Calculated properties

formula & space group & case & functional & remark & result \\
\hline
cubic boron phosphide & - & cobalt interstitial, q = +1, S = 2/2, without phonon–carrier scattering, n$_{def}$ = 1×10²⁰ cm⁻³ & HSE06 (partly with r²SCAN force constants) + T-matrix and Boltzmann transport & the same calculation in r2SCAN missed its lab check on dopants that give free carriers; leaves out scattering by the defect's spin or reorientation; from a small supercell, whose images affect the defect strongly & average phonon-defect scattering rate at 1.5 THz due to force-constant changes only 0.012 ns⁻¹; average phonon-defect scattering rate at 2 THz due to force-constant changes only 0.038 ns⁻¹; average phonon-defect scattering rate at 3 THz due to force-constant changes only 0.20 ns⁻¹; average phonon-defect scattering rate at 4 THz due to force-constant changes only 0.72 ns⁻¹; average phonon-defect scattering rate at 6 THz due to force-constant changes only 6.9 ns⁻¹; average phonon-defect scattering rate at 8 THz due to force-constant changes only 45 ns⁻¹ \\
reaction CH$_{3}$OH* → CH$_{2}$OH* + H* on Ru(10$\bar{1}$5) precovered with 1.2 DMPD per nm² & - & 1.69 nm² cell, dmpd: 2,4-dimethylpentadienyl & r²SCAN+rVV10//rev-vdW-DF2 & not checked against measurements & energy change of the surface reaction, each species adsorbed on its own -0.36 eV \\
amorphous Ga-Zn oxide (Ga:Zn = 5:1) & - & Ga atom (bonded to 4 O; 2.93 Å from the defect) at an O vacancy (charge 0; the missing O was bonded to 3 Ga; nearest metals Ga at 1.5 Å, Ga at 1.7 Å, Ga at 2.9 Å, Ga at 3.0 Å and Zn at 3.5 Å) & HSE06 on r²SCAN geometries & such values missed their lab check; a learned potential made the glass & ⁷¹Ga quadrupole coupling constant (C_Q) 9.3 MHz \\
amorphous indium gallium zinc oxide with an atomic ratio of In:Ga:Zn = 4:1:1 & - & O atom (bonded to 3 In and 2 Zn at 2.18 to 2.34 Å), defect-free, melt-quenched sample 6 & r²SCAN & such values missed their lab check; a learned potential made the glass; the sign means little, as η is near 1 & ¹⁷O quadrupole coupling C_Q (eQV_zz/h) -2.26 MHz; quadrupolar asymmetry parameter η$_{Q}$ 0.91 \\
CaTiO$_{3}$ in the perovskite structure with 4 Na and 4 Ta substituting for Ca and Ti, respectively, per 8 f.u. & - & single-domain crystal at 0 K modeled by one zero-stress SQS, strain held fixed, space group P1, pseudocubic lattice constants a ≤ b ≤ c & DFT-LDA & the same calculation in r2SCAN+rVV10 missed its lab check; the perovskite cell's tilts and polarity may come from its cation order; the cell is polar, so this may be a frozen ferroelectric's response; r2SCAN+rVV10 overestimates undoped CaTiO3's permittivity & avg. static dielectric constant κ 83.1; static dielectric tensor component ε$_{aa}$ 90.9; total (electronic + ionic) dielectric constant along b 83.8; static k value in the c direction 74.5 \\
adsorbate-free Rh(111) & - & band of the C-O stretch of CO bonded to three Rh (one mode per cell) at the reacting site after the step Ni(CO)4 → Ni(CO)3* + CO*, lateral cell size 1.0 nm² & GGA-PBEsol & not checked against measurements; the product may have lower forms & surface-normal component of the infrared intensity per cell 35 km/mol \\
tungsten carbide (WC) & P$\bar{6}$m2 & isolated [0001] wire in vacuum, 0.43 nm in diameter,, 4 atoms per unit cell, composition W$_{2}$C$_{2}$ & PBEsol on rescaled r²SCAN geometries & partly reconstructed from the ideal cut; a lower magnetic state may have been missed; another spin state competes & g(E$_{F}$), electronic density of states per atom at the Fermi level 0.697 states/(eV atom) \\
polar o-Hf$_{0.5}$Zr$_{0.5}$O$_{2}$ with 12.5% of the cations replaced by Ga and 3.12% of the O sites left vacant as compensation & - & epitaxially strained to the (111) plane of the polar phase at -2% biaxial strain, in its own lowest-energy orientation, single Hf$_{14}$Zr$_{14}$Ga$_{4}$O$_{62}$ SQS & r²SCAN+rVV10 & the best-oriented polar phase is strongly distorted & effective CN of Ga 5.0; mean bond length at Ga sites 1.946 Å; effective CN of Hf 6.4; mean bond length at Hf sites 2.108 Å; effective CN of Zr 6.4; mean bond length at Zr sites 2.120 Å \\
InGaZnO$_{4}$ (amorphous, 6.9 surface OH per nm²) & - & C atom (in C5H8InO3; bonded to 3 H and C; one of 2 alike) of the adsorbed product of the step O-In(acac)2* + H2O → O-In(OH)(acac)* + Hacac (earlier: In(acac)3 binds at O-H and loses acac as Hacac), surface coverage 0.86 nm⁻² & HSE06 ΔSCF on r²SCAN+rVV10 geometries & not checked against measurements; one small patch, and a learned potential made the glass; the surface is metastable, as it has a lower form; the product may have lower forms & core-level C 1s binding-energy shift (relative to C bonded to 3 H and C in gaseous In(acac)3) -1.13 eV \\
hydroxylated wurtzite ZnO(0001) with 5.6 bridging OH/nm² & - & reaction O-H* + In(acac)3 → O-In(acac)2* + Hacac (first ligand exchange), 1.08 nm² slab cell & RPBE//r²SCAN+rVV10 & not checked against measurements; the polar slab has an unscreened field & reaction energy ΔE, separated reactants → separated products 0.95 eV; reaction energy for the lowest-energy site found, between separated reactants and separated products 0.47 eV; reaction energy excluding product desorption (separated reactants to adsorbed products) 1.50 eV; energy of desorption of the gaseous product -0.54 eV \\
Rh(OH)$_{2}$Cl···H$_{2}$O precursor complex on the gas-phase protolysis pathway to Rh(OH)$_{3}$ + HCl & - & singlet state & ωB97X-D3(BJ) & - & r_Rh–Cl (bond cleaved in the reaction) 2.23 Å; Mayer bond order of the Rh–Cl bond broken in the reaction 0.94; r_H–O (bond cleaved in the reaction) 0.97 Å; Mayer bond order of the H–O bond broken in the reaction 0.95; r(Rh–O) for the bond made in the reaction 2.17 Å; MBO of the Rh–O bond that forms in the reaction 0.40 \\
HF$_{2}$⁻-mediated Y–O bond scission in the Y$_{2}$O$_{3}$ model cluster Y(OH)F(H$_{2}$O)-OY(OH)$_{2}$(H$_{2}$O) in water & - & pathway with the entering group first bound to the metal, at 1 M etchant with 3 more explicit waters & r²SCAN-D4/SMD//B3LYP-D4 & this method missed its lab check; the change with temperature is unreliable; the metal has fewer neighbors than in many solids, so may react far more easily than its film; the metal may hold too few waters; ωB97M-V's barriers on metals are below measured ones; forms with a further bridge, which can be much lower, were left out & log10 of the Eyring rate constant per bond (s⁻¹) at 80 °C and 1 M etchant 6.0 \\
wurtzite ZnO with 2.08% of the anions replaced by S & - & Zn$_{48}$O$_{47}$S cell at zero stress, uniform ferroelectric switching through the h-BN-like structure & r²SCAN+rVV10 & - & volume per cation site at the transition state 22.72 Å³; c/a at the transition state 1.309; calculated bandgap (at the transition state) 1.28 eV \\
fluorinated α-Al$_{2}$O$_{3}$(0001) with 15.3×10¹⁴ F/cm² & - & ligand transfer F* + TaCl5 → Cl* + TaFCl4, which hands Cl to a top Al atom (originally bonded to 3 O and 3 F), lateral cell area of 1.37 nm² & ωB97M-V//r²SCAN+rVV10 & not checked against measurements; a surface atom is also pulled from its site; the product has a lower form & overall reaction energy, separated reactants to separated products 2.42 eV; ΔE$_{des}$ of the gaseous product 0.80 eV \\
ruthenium monosilicide (RuSi) & Pm$\bar{3}$m & under uniaxial tension along [211], all other stress components relaxed & r²SCAN & past the first instability in r2SCAN & d(Ru–Si) of the most stretched bond at tensile strain ε = 7.5% 2.713 Å; d(Ru–Si) of the most stretched bond at tensile strain ε = 10% 2.779 Å; d(Ru–Si) of the most stretched bond at tensile strain ε = 12.5% 2.845 Å; d(Ru–Si) of the most stretched bond at tensile strain ε = 15% 2.912 Å; d(Ru–Si) of the most stretched bond at tensile strain ε = 17.5% 2.979 Å; d(Ru–Si) of the most stretched bond at tensile strain ε = 20% 3.047 Å \\
β-silicon nitride & - & carbon substituting for silicon, total magnetic moment 0 μB for q = -2 and 1 μB for q = -3 & DD-r²SCAN & one charge is never the lowest (negative U); from an extrapolated curve; such values missed their lab check & reorganization energy in charge state -3, from the optimized geometry of charge state -2 3.28 eV \\
interface-adjacent H interstitial in the Al$_{2}$O$_{3}$/Al$_{0.25}$Ga$_{0.75}$N(0001) heterostructure & - & 4.8 Å into amorphous Al$_{2}$O$_{3}$ from interface 1 (Ga face, (0001), of Al$_{0.25}$Ga$_{0.75}$N against Al$_{2}$O$_{3}$), bonded to 1 O at charge +1 and to 1 Al at charge -1, E$_{F}$ at the Al$_{0.25}$Ga$_{0.75}$N VBM, vs. H$_{2}$ molecules & HSE & one site in one model; not checked against measurements & formation energy for a defect charge of +1 -2.71 eV; formation energy for a defect charge of -1 3.82 eV \\
ZrO2 & Pca21 & interstitial Fe & HSE & a lower state may be missing; a further charge may be stable; this method missed its lab check & maximum stable charge state, q$_{max}$ 4 e; lower limit of the stable charge states -2 e \\
polar o-phase (Pca21) ZrO$_{2}$ (010) film with 6 layers of metal ions and vacuum on both sides & - & polarization axis c, 2×1 in-plane supercell, no surface passivation, 2 Zr replaced by Y plus 1 O vacancy per 54 Å², substitution in the cation layer nearest the surface & r²SCAN on r²SCAN+rVV10 geometries & the same calculation in r2SCAN+rVV10 missed its lab check; the doped film is only metastable with the dopants in the middle; includes a rearrangement of a face with the dopants in the middle & segregation energy relative to the middle of the film (negative = favorable) 0.206 eV per Y \\
H interstitial in amorphous Sn-Zn-O (Sn:Zn = 1:1) & - & +1 charge state, Zn–OH–Sn hydroxyl, d(Zn–O) = 1.94 Å, d(Sn–O) = 2.13 Å, d(H···O) = 1.85 Å to the next O & r²SCAN & a learned potential made the glass; this method's wavenumbers just missed their lab check & harmonic O-H stretching frequency 3376 cm^-1; O–H distance 0.983 Å; net Bader charge of H 0.61 e \\
clean (001) surface of monoclinic HfO$_{2}$ & - & ordered monolayer of the phosphonic acid C6H2F5O3P (R-PO(OH)2 → RPO3H* + H*, R = pentafluorophenyl, H* on a surface anion) & rev-vdW-DF2 & not checked against measurements; the surface may rebuild to a lower form; a small difference, which magnifies errors; at one density or more, protons moved, so the layer isn't quite the equation's product; at one density or more, includes a rearrangement of the surface & reaction energy ΔE$_{r}$ per molecule inserted into the monolayer (from 2.53 to 3.79 molecules/nm², negative if downhill) -2.5 eV \\
otherwise clean AlAs(110) & - & reaction H2(g) + Cl* → H* + HCl(g) (exchange with a surface group; the molecule's H atom bonds to the surface group's Cl atom, and the rest of the molecule stays on the surface) at a surface Al atom, a neighbouring As bears H, 1.36 nm² cell & r²SCAN+rVV10 & not checked against measurements; the products lie above the transition state; the saddle covers only part of the step & activation energy from the adsorbed state 0.90 eV; relative energy of the transition state (zero = separated reactants) 0.75 eV; effective energy barrier including the desorption step (largest climb from any state to any later state) 1.75 eV \\
β-ZrF$_{4}$(100) slab with one ZrF$_{4}$ unit added & - & ligand transfer F* + AlCl(CH3)2 → CH3* + AlFCl(CH3), which hands CH3 to the added Zr atom (originally bonded to 6 F), lateral cell area of 1.54 nm² & RPBE//r²SCAN+rVV10 & r2SCAN+rVV10 missed its lab check on barriers; a higher saddle may lie on the way; a lower path may exist; a surface atom is also pulled from its site & activation energy from the adsorbed state 1.02 eV; apparent activation barrier relative to the separated reactants 0.62 eV; backward barrier from the adsorbed product state 1.05 eV \\
decomposition of surface-bound CH$_{3}$OH to surface-bound CH$_{2}$OH and H on Mo(110) with 10.7 coadsorbed O atoms per nm² & - & simulation cell of 1.12 nm² in the surface plane & rev-vdW-DF2 & this method missed its lab check on clean surfaces' barriers; the layer rearranges into a lower form than its reference; the layer has a lower arrangement that the search missed & activation barrier for the back reaction starting from separately adsorbed products 1.01 eV \\
α-PdCl$_{2}$, (110) surface & - & reaction Pd* + Cl* + CH3OH(g) → Pd(OCH3)* + HCl(g) at a top Pd atom (originally bonded to 4 Cl), lateral cell area of 1.55 nm² & RPBE//r²SCAN+rVV10 & not checked against measurements & reaction energy of ligand uptake 0.75 eV \\
Q³ α-cristobalite SiO$_{2}$(101) surface (4.9 SiOH nm⁻²) & - & band of the O-H stretch of hydrogen-bonded OH bonded to Si (the higher in wavenumber of 2 such; one mode per cell) at the reacting site after the step O-H* + Mo(NMe2)4 → O-Mo(NMe2)3* + HNMe2, lateral cell size 1.6 nm² & rev-vdW-DF2 & such values missed their lab check in r2SCAN+rVV10; the product may have lower forms & harmonic frequency ω 3359 cm^-1 \\
near-interface O dangling bond bonded to two Hf for a-HfO$_{2}$ on 1L-WS$_{2}$ & - & 1.2 Å into the amorphous HfO2 from interface 1, total charge 0, reaction: O-H + H′2 → O-H′ + HH′ & r²SCAN+rVV10 + transition-state theory with a kT/h prefactor & one path at one site in one model; not checked against measurements & log10(k$_{forward}$ [s⁻¹]), ZPE included, at 125 °C -3.0; log10(k$_{forward}$ [s⁻¹]), ZPE included, at 400 °C 3.8; decadic logarithm of the ZPVE-corrected rate constant of the reverse reaction in s⁻¹ at 125 °C -3.0; decadic logarithm of the ZPVE-corrected rate constant of the reverse reaction in s⁻¹ at 400 °C 3.8 \\
half a monolayer of O in threefold-hollow sites on W(110), 2×1 & - & band of the antisymmetric deformation of CH3 bonded to N (mixed with the umbrella of CH3 bonded to N; 4 modes per cell) at the reacting site after the step SiMe3(NMe2) → SiMe3* + NMe2*, lateral cell size 1.1 nm² & r²SCAN+rVV10 & the product may have lower forms & weight of the assigned motion in the band 68 % \\
thermal ALD of Ni2Al3 on Al-terminated Ni2Al3(10-11) from Ni(tmeda)Cl2, then Al(N(CH3)2)3, then H2 & - & doses: 10 Pa for 2 s then 100 Pa for 10 s then 100 Pa for 10 s, with 5 s purges, tmeda: tetramethylethylenediamine & a mean-field microkinetic model on RPBE//rev-vdW-DF2 (worse than guessing on published processes) & this model missed its lab check; the precursor already loosens a ligand as it lands; the model has no sink for the precursor's carbon, so any that stays limits growth; the precursor may be bound too weakly, as this method favours another spin; no growth of Ni2Al3; that may be false, as this functional puts deposition too far uphill & net Al gain per ALD cycle at a substrate temperature of 100 °C 0.00 atoms/nm²; net Ni gain per ALD cycle at a substrate temperature of 100 °C 0.086 atoms/nm² \\
TiN(111) with a complete NH monolayer at the would-be N positions & - & C atom (in C7H13N2Ti; bonded to 3 H and N; one of 2 alike) of the adsorbed product of the step N-Ti(C5H5)(NMe2)2* + NH3 → N-Ti(C5H5)(NH2)(NMe2)* + HNMe2 (earlier: TiCp(NMe2)3 binds at N-H and loses NMe2 as HNMe2), surface coverage 1.08 nm⁻² & RPBE ΔSCF on r²SCAN+rVV10 geometries & its lab check passed, but had no case like this; an idealized termination; the product may have lower forms; the hole is probably overscreened in this small cell & C 1s core-level binding energy (CLBE, Fermi-level reference, aligned to one measured peak) 286.36 eV \\
an O vacancy near the interface of Si4O5N2 on Si(001) & - & 0.8 Å into the amorphous Si4O5N2 from interface 1, total charge 0, reaction: among the atoms of Si-Si + HF, a step that breaks F-H and forms Si-F and Si-H & r²SCAN+rVV10 & one path at one site in one model; a more direct path may be much lower; an end point may not be fully relaxed; may include a change elsewhere in the stack; more than one step, with one saddle converged; the path dips below its end; the products have a lower arrangement; not checked against measurements & back-reaction barrier, E$_{b}$,rev 3.04 eV \\
wurtzite CdSe, space group P6₃mc (No. 186), doped with I at 1.39% of the Se sites (2.4×10^20 cm^-3) & - & neutral dopant repeated periodically, cell clamped at the dopant-free r2SCAN+rVV10 lattice, SO coupling ignored & LAK on r²SCAN geometries & not checked against measurements & number of conduction-band electrons per donor 1 \\